First-principles data

When an O atom (bonded to 2 In and 2 Ga at 1.85 to 2.48 Å) in non-crystalline InGaZnO4 formed by cooling at 270 kelvin per picosecond (melt-quench model no. 6, without defects) is calculated with r2SCAN (remark: such values missed their lab check; a learned potential made the glass), the ¹⁷O quadrupole coupling C_Q (eQV_zz/h) is -2.02 MHz and the asymmetry parameter of the nuclear quadrupole interaction is 0.70.